Simulation summary

When one impact of a neutral 25 eV Ar atom on initially bare W(110), after adding 14.2 O per nm² (incident along the normal, aimed at a point 0.1 Å from the highest W atom, on a line that passes 1.59 Å from O 1.2 Å above the top and 1.61 Å from O 1.2 Å above the top, slab at 0 K) is calculated with r2SCAN molecular dynamics (remark: not checked against measurements; one trajectory, not a mean), the E_kin(reflected Ar) is 8.38 eV, the E_f/E_i of the scattered Ar is 33.5 %, the angle of emergence of the backscattered Ar from the normal is 10 ° and the angular deflection of the scattered argon from its initial direction is 170 °.
We ran r2SCAN molecular dynamics on one impact of a neutral 25 eV Ar atom on β-Si3N4(0001) with 6.0 Si-H and 6.0 NH per nm² (incident along the normal, on a line that passes 0.10 Å from H 0.6 Å above the top and 0.53 Å from N 0.2 Å below the top, slab at 0 K) (remark: not checked against measurements; one trajectory, not a mean) and found that its E_kin(reflected Ar) is 4.36 eV, its E_f/E_i of the scattered Ar is 17.5 %, its angle of emergence of the backscattered Ar from the normal is 21 ° and its angular deflection of the scattered argon from its initial direction is 159 °.
When one impact of a neutral 25 eV Ar atom on fluorinated m-HfO2(-111) slab with F coverage of 18.3 nm⁻² (incident at 30° from the normal, on a line that passes 1.02 Å from F 1.2 Å above the top and 1.97 Å from F 1.0 Å above the top, slab at 0 K) is calculated with r2SCAN molecular dynamics (remark: not checked against measurements; the total energy wasn't well conserved; one trajectory, not a mean), the E_kin(reflected Ar) is 3.35 eV and the E_f/E_i of the scattered Ar is 13.4 %.
We ran r2SCAN molecular dynamics on one impact of a neutral 50 eV Ar atom on Mo(110) without adsorbates (incident along the normal, aimed at a point 0.1 Å from the middle of the widest gap between the top atoms, on a line that passes 1.56 Å from Mo at the top and 1.72 Å from Mo at the top, slab at 0 K) (remark: one trajectory, not a mean) and found that its E_kin(reflected Ar) is 3.00 eV, its E_f/E_i of the scattered Ar is 6.0 %, its angle of emergence of the backscattered Ar from the normal is 23 ° and its angular deflection of the scattered argon from its initial direction is 157 °.
We ran r2SCAN molecular dynamics on one impact of a neutral 25 eV Ar atom on α-quartz SiO2(0001) with 9.7 geminal silanols per nm² (incident along the normal, aimed at a point 0.1 Å from the highest Si atom, on a line that passes 1.36 Å from O at the top and 1.42 Å from O 0.2 Å below the top, slab at 0 K) (remark: not checked against measurements; the total energy wasn't well conserved; one trajectory, not a mean) and found that its E_kin(reflected Ar) is 1.31 eV and its E_f/E_i of the scattered Ar is 5.2 %.
When one impact of a neutral 25 eV Ar atom on Si(100)-(2×1), with one H on each dimer atom, after adding 2.5 HCl per nm² (incident along the normal, on a line that passes 0.89 Å from H 0.8 Å below the top and 0.40 Å from Si 2.1 Å below the top, slab at 0 K) is calculated with PBEsol molecular dynamics (remark: not checked against measurements; one trajectory, not a mean), the E_kin(reflected Ar) is 1.14 eV and the E_f/E_i of the scattered Ar is 4.6 %.
When one impact of a neutral 50 eV Ar atom on (100) face of TiN with no adsorbed species (incident at 30° from the normal, on a line that passes 0.06 Å from N at the top and 1.98 Å from Ti 0.2 Å below the top, slab at 0 K) is calculated with r2SCAN molecular dynamics (remark: not checked against measurements; one trajectory, not a mean), the E_kin(reflected Ar) is 5.14 eV, the E_f/E_i of the scattered Ar is 10.3 %, the angle of emergence of the backscattered Ar from the normal is 7 ° and the angular deflection of the scattered argon from its initial direction is 157 °.